Simulation summary

We ran the study of a defect in HSE06 (with r2SCAN+rVV10's lattice and size correction) on tin replacing boron (Sn_B) in rhombohedral ScBS₃ in R3̄ and found that its Sn donor level below the conduction band minimum (HSE06) is 0.79 eV, its EA − E_VBM of the defect (HSE06) is 1.86 eV and its deepest defect transition level measured from the nearer of the VBM and CBM (HSE06) is 0.79 eV.

When tin replacing indium (Sn_In) in orthorhombic InSbO₃ in Pnma is calculated with the study of a defect in HSE06 (in r2SCAN's lattice), the Sn donor level below the conduction band minimum (HSE06) is 0.49 eV, the EA − E_VBM of the defect (HSE06) is 2.86 eV and the deepest defect transition level measured from the nearer of the VBM and CBM (HSE06) is 0.49 eV.

We ran the study of a defect in HSE06 (with r2SCAN's lattice and size correction) on Sn on B's site in CuBS2 in I-42d and found that its Sn donor level below the conduction band minimum (HSE06) is 0.82 eV, its EA − E_VBM of the defect (HSE06) is 2.07 eV and its deepest defect transition level measured from the nearer of the VBM and CBM (HSE06) is 0.82 eV.